Calculated properties

When In3Ga2P5 (I-4m2) is calculated with LDA, the calculated band gap is 0.97 eV.
When YInGa2O6 (P-3m1) (at the lattice parameters of ScInGa2O6) is calculated with MS2, the calculated band gap is 2.57 eV.
When Ba3SrO2I4 (Cm) (-1.2% axial strain in the [010] direction) is calculated with HSE06@PBE, the calculated band gap is 4.37 eV.
When Cu2CdGeTe4 (I-4) is calculated with WC, the calculated band gap is 0.00 eV.
We ran HSE06@PBE on Cd4HgS5 (P3m1) and found that its calculated band gap is 1.47 eV.
When TiMo (R-3m) (at p = 1.5 GPa) is calculated with r2SCAN, the calculated band gap is 0.00 eV.
When KNaH4N2 (Pm) (at 4.5 GPa) is calculated with HSE06@PBE, the calculated band gap is 3.59 eV.
When zinc monoselenide (P6_3mc) (at the lattice parameters of ZnS) is calculated with GLLB-SC, the calculated band gap is 3.24 eV. In experiments on unstrained ZnSe (F-43m), the band gap is 2.67 eV (300 K, direct).
We ran HSE03 on Sc2GeSnO7 (Cm) and found that its calculated band gap is 5.06 eV.
We ran PBE on silicon(IV) oxide (P6_222) (biaxially strained by -1.5% in the (0001) plane) and found that its calculated band gap is 5.67 eV. Experimentally, unstrained SiO2 (phase not stated) has a band gap of 9.0 eV (300 K).
When corundum-type gallium sesquioxide is calculated with PBE0@PBE, the calculated band gap is 4.74 eV. In the lab, it shows a band gap of 5.1 eV (α, corundum).
We ran GFN1-xTB (tight binding) on WMo3S6Se2 (Pm) (remark: doubtful: it relaxed to a cell whose proportions differ from the given one's by over 8%) and found that its calculated band gap is 1.11 eV.
We ran WC on Sr2SnS4 (Ama2) (biaxially strained by +1.2% in the (010) plane) and found that its calculated band gap is 2.37 eV.
We ran vdW-DF-cx on Zr3Si3N8 (P-6) (biaxially strained by +1.6% in the (0001) plane) and found that its calculated band gap is 2.03 eV.
We ran PBE on Li2TaSbO6 (P4/m) and found that its calculated band gap is 1.64 eV.
We ran PBE0@PBE on Sr2HfZrO6 (P4/mmm) (at p = 2 GPa) and found that its calculated band gap is 6.10 eV.